First-principles data

Task: estimate the r2SCAN result for a freestanding sheet of TiPO3.
Answer: work function 4.3 eV

Q: What does optB86b-vdW give for a freestanding sheet of VWMoS6 (with the lattice vectors of NbWMoS6)?
A: The work function is 6.0 eV.

Q: What does PBEsol give for a sheet of Zr2VWSe8 (+2.4% biaxial strain in its plane) (remark: not the ground state)?
A: The work function is 5.2 eV.

Q: What does LDA give for a sheet of Ta2PdS6 (+1.6% biaxial strain in its plane)?
A: The work function is 5.8 eV.

Task: estimate the r2SCAN result for a freestanding sheet of TaWS2Se2 (in-plane uniaxial ε = +1.6%, ⊥ shortest lattice translation, other dimensions kept constant) (remark: doubtful).
Answer: work function 5.7 eV

Q: What does PBE give for a freestanding sheet of NbSSe (-1% in-plane biaxial strain) (remark: doubtful)?
A: The work function is 5.6 eV.

Q: What does LDA give for a freestanding sheet of ordered NbS0.5Se1.5 (with the lattice vectors of Re2SSe3) (remark: doubtful)?
A: The work function is 5.7 eV.

Task: estimate the PBE result for a sheet of Zn2In2S5 (+3% biaxial strain in its plane) (remark: doubtful).
Answer: work function 4.1 eV